First-principles data

formula	space group	method	result
La5Sn2OSe	P4/mmm	r2SCAN+rVV10	volume-specific absorption cross-section σ_abs/V of a small sphere in H₂O (400–700 nm) 20 μm²/μm³; volume-specific absorption cross-section σ_abs/V of a small sphere in H₂O (700–1350 nm) 8.4 μm²/μm³
Pd5CuAu4	No. 123	r2SCAN meta-GGA	dNN(Pd–Cu) 2.59 angstrom; dNN(Au–Au) 2.84 angstrom; dNN(Pd–Au) 2.84 angstrom
BaSrBr2F2	No. 99	r2SCAN meta-GGA	E_above_hull 14 meV atom⁻¹; cohesive energy (E_coh) 4.78 eV per atom; density 4.93 g/cm3
ScMg5Au6	No. 71	r2SCAN meta-GGA	reflectance at 450 nm 74 %; reflectance at 550 nm 79 %; reflectance at 633 nm 80 %; reflectance at 650 nm 80 %
SmRu2CP	No. 63	r2SCAN meta-GGA	volume-specific absorption cross-section σ_abs/V of a small sphere in H₂O (400–700 nm) 13 μm²/μm³; volume-specific absorption cross-section σ_abs/V of a small sphere in H₂O (700–1350 nm) 5.2 μm²/μm³
VCrAl	No. 107	r2SCAN meta-GGA	m*_DOS (electrons) 1.4 mₑ; effective DOS Nc (T = 300 K) 4e+19 cm^-3; energy separation to the next conduction band of the same spin 0.88 eV; spin splitting between the conduction band edges 0.07 eV; hole effective mass mh* 2.0 mₑ; hole density-of-states effective mass 4.6 mₑ
AmGe2VO7	No. 5	r2SCAN+U	heat of formation -2.37 eV per atom
Na5Tb4Si4O16F	I-4	r2SCAN meta-GGA	dNN(Si–O) 1.62 angstrom; dNN(Tb–O) 2.27 angstrom; dNN(Na–O) 2.34 angstrom; dNN(Tb–F) 2.51 angstrom
Rb3CdF6	No. 14	HSE06 hybrid DFT	theoretical E_gap 0.42 eV
V12Au3Ge	No. 47	r2SCAN meta-GGA	avg. Bader charge (V) 0.63 e; avg. Bader charge (Au) -2.03 e; avg. Bader charge (Ge) -1.42 e
Nb4Zn5	No. 139	r2SCAN meta-GGA	imaginary dielectric function ε2 (interband only) at 3 eV 20; imaginary dielectric function ε2 (interband only) at 5 eV 11
CaSn2S4	Ama2	r2SCAN+rVV10	avg. Bader charge (Ca) 1.56 e; avg. Bader charge (Sn) 1.33 e; avg. Bader charge (S) -1.05 e